Formula; Symmetry; System; Functional; Remark; Maximum zone-center phonon frequency (no LO-TO splitting) [cm-1]
barium palladium oxide BaPdO₃; P6₃mc; -; PBEsol; without LO-TO splitting; 600
rhombohedral perovskite LaCuO₃; -; [112̄0] axis strained uniaxially by +2.4%; MACE-MPA-0 (machine-learned potential); without LO-TO splitting; 490